DFT results

Crystal & Symmetry & Case & Functional & Remark & Magnesium-25 quadrupole coupling constant eQV_zz/h [MHz] & Spin-up minus spin-down electron count in the atom's Voronoi cell [electrons] \\
\hline
MgO & - & magnesium-site tin (Sn$_\text{Mg}$), charge +1, spin 1/2, about Oh symmetry, nucleus: Mg with 6 O at 2.06 to 2.11 Å, 4.25 Å from the atom with the most spin, mean of 6 alike & DD-PBE0 on HSE06 geometries & this charge is never the stable one & -1.40 & 0.008 \\
4H-SiC & P63mc & Ga on Si's site next to Mg on Si's site, 4H polytype, charge -1, spin 1, on the hexagonal site of Si and the quasi-cubic site of Si, about C1 symmetry, nucleus: Mg with 4 C at 2.06 to 2.16 Å, part of the defect, 2.11 Å from the atom with the most spin & r²SCAN on HSE06 geometries & the ground state is unsure & -12.3 & 0.102 \\